With r²SCAN+rVV10, we obtain for a substitutional Ir impurity at the Al site in AlGaSb2 (P-4m2) (atomically ordered alloy) (remark: this charge state isn't settled) a nearest-neighbour distance d_NN of Ir (neighbour: Sb), charge 0 of 2.55 Å, an off-centre displacement of the Ir atom at charge 0 of 0.21 Å, a nearest-neighbour distance d_NN of Ir (neighbour: Sb), charge -1 of 2.54 Å and an off-centre displacement of the Ir atom at charge -1 of 0.17 Å.